{"compound": "NaAlTe2", "space_group": "Amm2", "system": "neutral Al-on-Na antisite, 36-atom cell", "method": "DFT (LDA)", "density of states within about 0.4 eV of the Fermi level [states/eV per atom]": 0.293}
{"compound": "Th3Al2", "space_group": "P4/mbm", "system": "thorium-site yttrium (14-fold site), 1 in 18", "method": "r2SCAN+SOC", "remark": "doubtful: the cells may differ in a second way, such as a distortion that only some of them made, so their differences needn't come from the stated change", "density of states within about 0.4 eV of the Fermi level [states/eV per atom]": 1.107}
{"compound": "Ti3Se2Te4", "space_group": "P3m1", "system": "S substituting for Se (site 1 of 2), 1 in 8", "method": "optB88-vdW", "density of states within about 0.4 eV of the Fermi level [states/eV per atom]": 0.448}
{"compound": "Ru2Si", "space_group": "Pnma", "system": "neutral antisite ruthenium on the silicon sublattice, 24-atom cell", "method": "DFT-PBE", "density of states within about 0.4 eV of the Fermi level [states/eV per atom]": 0.737}
{"compound": "ZrWN2", "space_group": "P-6m2", "system": "neutral Zr vacancy, 32-atom cell", "method": "DFT-PBEsol", "density of states within about 0.4 eV of the Fermi level [states/eV per atom]": 0.411}
{"compound": "Zr2CN", "space_group": "P4/mmm", "system": "neutral nitrogen vacancy defect, 32-atom cell", "method": "DFT-PBE", "density of states within about 0.4 eV of the Fermi level [states/eV per atom]": 0.251}
{"compound": "TaCr4NbC6", "space_group": "Pmmm", "method": "DFT-PBEsol", "density of states within about 0.4 eV of the Fermi level [states/eV per atom]": 0.731, "spin polarisation near the Fermi level [%]": 34.83, "largest spin moment on one atom [μB]": 1.411}
{"compound": "fcc Ni", "system": "substitutional manganese, 6.25% Mn", "method": "DFT-PBEsol", "remark": "doubtful", "density of states within about 0.4 eV of the Fermi level [states/eV per atom]": 1.698, "spin polarisation near the Fermi level [%]": -39.96, "net spin moment of the cell [μB]": 7.478, "largest spin moment on one atom [μB]": 0.666}